Calculated properties

formula  space group  theory  calculated band gap [eV]
tetragonal ZnHg₄Se₄Te  I4̄m2  GGA-PBEsol  0.0